compound & space group & case & functional & remark & result \\
\hline
W(110) (clean surface) & - & ordered monolayer of the phosphonic acid C4H11O3P (R-PO(OH)2 → RPO3* + H2, R = butyl), Γ = 4.04 molecules nm⁻², 2/cell & rev-vdW-DF2 & this kind of calculation missed its lab check; such tilts were far too large & average tail tilt angle from the surface normal 39.5 ° \\
gas-phase reaction Si(CH3)3(N(CH3)2) + SiH3NHSiH3 → Si(CH3)3(N(SiH3)2) + HN(CH3)2 & - & second reactant: a molecular model of an imide bridge; surface modeled: silicon nitride & ωB97X-D3(BJ) & - & activation entropy at 298 K and 1 bar relative to the separated reactants on the singlet surface -223.1 J/(mol K); zero-point energy of the singlet transition state relative to the separated reactants 15.2 kJ/mol \\
low-density amorphous structure of InGaZnO$_4$ at 5.53 grams per cubic centimetre & - & Zn atom (with a share of the trapped electrons; neighbours O at 1.94, 2.04 and 2.42 Å; nearest metal Ga at 2.49 Å; 1.68 Å from the defect) at an O vacancy (charge 0; the missing O was bonded to 1 Ga and 2 Zn; nearest metals Zn at 1.7 Å, Ga at 1.9 Å, Zn at 2.5 Å, Zn at 3.3 Å and Ga at 3.8 Å) & DFT (r2SCAN) & not checked against measurements; a learned potential made the glass; it may ionize in a larger cell; with the core hole its sign may differ & initial-state Zn 1s core-level binding energy shift relative to the Zn average in the defect-free film 0.36 eV; initial-state Zn 1s core-level binding energy shift relative to the same atom in the defect-free structure 0.28 eV \\
amorphous SiO$_2$ with 4.1 OH/nm² & - & reaction [C2H2N3]* + MoO2Cl2 → Cl* + [C2H2N3]MoO2Cl at a full inhibitor layer of 1,2,4-triazole (bound by triazole + OH* → C2H2N3* + H2O; 3.4 per nm²), less one molecule per cell,, lateral cell area: 1.45 nm² & optB88-vdW//r²SCAN+rVV10 & not checked against measurements; one patch of a glass that a learned potential made; the slab has a lower form & apparent activation energy relative to the separated reactants -0.11 eV; activation energy E$_a$ referenced to the adsorbed state 0.98 eV; net reaction energy with reactants and products at infinite separation 0.53 eV \\
NH$_3$-promoted aqueous-phase hydrolysis of the Ge-O linkage in the Ge(OH)$_3$-OGe(OH)$_3$ cluster representing GeO$_2$ & - & 3 additional explicit water molecules, 1 M etchant, associative mechanism & B3LYP-D4/C-PCM & this method missed its lab check & free energy difference at 25 °C between the two points that fix the ωB97M-V barrier (upper minus lower) 16.1 kJ/mol \\
Ni5Al3 & Cmmm & antisite disorder, long-range order parameter 0.76, where 1 is ordered and 0 random & r²SCAN on PBEsol geometries & a cell changed shape, which a film might not allow & rough proportion of the projected density of states (PDOS) at the Fermi energy due to aluminum 4 %; rough proportion of the projected density of states (PDOS) at the Fermi energy due to nickel 96 % \\
unsupported (100) nanosheet comprising 4 cationic layers of orthorhombic Pca21-HfO$_2$ & - & clean slab with relaxed in-plane lattice vectors, areas from the initial (as-cut) cell, polar axis along [001] & r²SCAN on r²SCAN+rVV10 geometries & not checked against measurements; the film left that phase as it relaxed, and what it became depends on the search & surface excess energy per unit area relative to the parent crystal, averaged over both sides 1.153 J/m2; energy with respect to the bulk monoclinic (P21/c) phase 516.0 meV per cation; abs. face-to-face vacuum-level offset 0.00 eV \\
180° ferroelectric domain wall parallel to (100) in the polar orthorhombic (Pca2_1) phase of ZrO$_2$ & - & with the tetragonal pattern kept and the polar layers in register & DFT (PBEsol) & not checked against measurements & DW energy 188.4 mJ/m²; barrier per unit wall area for the whole wall to advance one step, oxygen through the cation plane 802.1 mJ/m²; ΔP across the domain wall (oxygen crossing the cation plane) 132.6 μC/cm² \\
indium gallium oxide (amorphous, 3 In per 1 Ga) & - & O atom (bonded to 3 In; 2.50 Å from the defect) at an O vacancy holding two H (charge 0; as two H on metals; the missing O was bonded to 1 In and 2 Ga; nearest metals Ga at 1.9 Å, Ga at 2.0 Å, In at 2.3 Å, In at 3.2 Å and Ga at 3.2 Å) & DFT (r2SCAN) & such values missed their lab check; a learned potential made the glass & ¹⁷O NMR quadrupolar coupling parameter C_Q 5.86 MHz; asymmetry parameter η of the electric field gradient tensor 0.44 \\
amorphous In-Ga-Zn oxide (In:Ga:Zn = 3:1:2) & - & Zn atom (bonded to 4 O; 3.60 Å from the defect) at interstitial H (charge +1; as a hydroxyl; nearest metals Zn at 2.3 Å, Zn at 2.3 Å, In at 2.6 Å, In at 2.9 Å and In at 3.0 Å) & HSE06 on r²SCAN geometries & such values missed their lab check; a learned potential made the glass & QCC C_Q for Zn-67 23.0 MHz \\
a-SiC:H with 42 at.% H (modeled as Si$_{40}$C$_{44}$H$_{60}$) & - & one N2 molecule, in one cell's bottleneck window, ringed by 9 silicon and 9 carbon atoms, centered 1.51 Å from the nearest atom of the unperturbed matrix, closest approach 1.86 Å between nitrogen and hydrogen & transition-state theory on r²SCAN+rVV10 & not checked against measurements; the glass is a bond-switching model; the top is approximate, as no saddle converged; uncertain by an order of magnitude or more; a real film may be far more permeable & log_10 of the 25 °C dilute-gas permeability through that cell, expressed in mol s⁻¹ m⁻¹ Pa⁻¹ -49.6; log_10 of the 200 °C dilute-gas permeability through that cell, expressed in mol s⁻¹ m⁻¹ Pa⁻¹ -37.0; log_10 of the 400 °C dilute-gas permeability through that cell, expressed in mol s⁻¹ m⁻¹ Pa⁻¹ -30.5 \\
a free-standing (101) film of 8 cation layers cut from polar orthorhombic (Pca21) Hf0.5Zr0.5O2 & - & polar axis c, Hf and Zr in alternate planes, with 5 H2O taken up on each face per 37 Å² cell & one-shot HSE06 on r²SCAN+rVV10 orbitals and geometries & not checked against measurements; some molecules are loosely bound and turn easily; sensitive to the arrangement of H; the k-mesh can miss a band edge & E$_{vac}$ − E$_{CBM}$(bulk) at the positive polar face -0.35 eV; electron affinity from the bulk CBM at the negative polar surface 3.37 eV \\
Mo(110)/MoO$_3$/Mo(110) heterostructure with bcc Mo and a melt-and-quench MoO$_3$ layer of about 4 Å & - & 3 small samples computed, value for the lowest in energy, bottom layer written first and top layer last, close-packed atomic rows parallel & DFT (r2SCAN) & a learned potential made the glass; the film has reacted with the leads & mean net atomic charge of interlayer O (Bader analysis) -1.15 e; mean net atomic charge of interlayer Mo (Bader analysis) 1.27 e \\
a regular Si-Si bond near the interface of Si4O5N2 on Si(001) & - & 1.0 Å into the Si from interface 1, total charge 0, reaction: Si-Si + H2O → Si-OH + H-Si & HISS + transition-state theory with a kT/h prefactor & one path at one site in one model; not checked against measurements & log10 of the ZPE-corrected forward rate constant in s⁻¹ at 125 °C -14.3; log10 of the ZPE-corrected forward rate constant in s⁻¹ at 400 °C -2.9; log10 of the ZPE-corrected reverse rate constant in s⁻¹ at 125 °C -12.4; log10 of the ZPE-corrected reverse rate constant in s⁻¹ at 400 °C -1.8 \\
TiAl$_3$ & I4/mmm & vacancy on the Al sublattice ($\mathrm{V_{Al}}$), D0_22 structure & r²SCAN + transition-state theory with r²SCAN vibrations & this method missed its lab check on diffusion in compounds & base-10 logarithm of the c-axis defect diffusivity in cm²/s at 300 °C -13.1 \\
clean (001) face of TiSi$_2$ in the C54 structure & - & Ru atom (bonded to 6 C, and to 2 Si and 2 Ti of the surface) of intact adsorbed RuCp2, adsorbate coverage of 0.64 per nm² & PBEsol ΔSCF on r²SCAN+rVV10 geometries & its lab check passed, but had no case like this; the thin slab distorts; the surface is metastable, as it has a lower form; partly dissociated, with a bond stretched by over 18%; its calibration, in a metal, may not carry over; less sure for a transition metal in a compound & binding energy E$_b$ of the ruthenium 3d5/2 level with respect to the Fermi energy after calibration to one experimental line 280.04 eV \\